Computed values

the reaction Ir(CH2CHCH2)(CO)3* → Ir(CH2CHCH2)(CO)2* + CO* on Ir(111) precovered with 5.6 NH per nm², 1.61 nm² cell; r2SCAN+rVV10//rev-vdW-DF2 (remark: the same calculation in rev-vdW-DF2 missed its lab check on clean surfaces' barriers; the layer has a lower arrangement that the search missed; the layer rearranges into a higher form than its reference, and a lower one may exist; the search may have missed a lower arrangement of the layer); energy of the transition state relative to the gas-phase reactant: -3.49 eV